First-principles data

Hf5NbC2N4 [P-3m1] | PBEsol | density of states within about 0.4 eV of the Fermi level: 0.289 states/eV per atom
Ti$_{2}$ReB$_{2}$ [P4/mbm] | PBEsol | density of states within about 0.4 eV of the Fermi level: 0.289 states/eV per atom
Ru2CoCuAl8 [P4/mmm], Pd substituting for Ru (next to 8 Al and 2 Co), 1 in 8 | PBE | density of states within about 0.4 eV of the Fermi level: 0.395 states/eV per atom
W$_{4}$Se$_{3}$Te$_{5}$ [Pm], Sb$_{Te}$ (site 4 of 5), dopant: Sb, 10% | rev-vdW-DF2 | density of states within about 0.4 eV of the Fermi level: 0.328 states/eV per atom